Computed values

C1 Ce1 Se1 Zr1 [P6_3mc, #186] | DFT-PBE | volume: 18.8 Å³/atom
Cs2 Fe2 O3 Se1 [Pnc2, #30] | DFT-r2SCAN | net magnetic moment: 0.00 μB/atom
Li2NbSe2Br [P63/mmc] | HSE06+D3 | calculated least direct gap: 1.65 eV | density: 5.60 g/cm³ | energy above competing phases: 30 meV/atom
NaLiPtBi [F-43m] | DFT-r2SCAN | volume: 18.9 Å³/atom
CuCo2O4 [I41/amd] | r2SCANh | volume: 9.1 Å³/atom
Li2CoGe3 [P63/mmc] | DFT-r2SCAN | formation energy: -0.17 eV/atom
Br2 C2 N2 S1 [P2_1/m, #11] | r2SCAN+D4 | net magnetic moment: 0.00 μB/atom
CsPdF3 [P63/mmc] | DFT-HSE06 | calculated band gap: 3.75 eV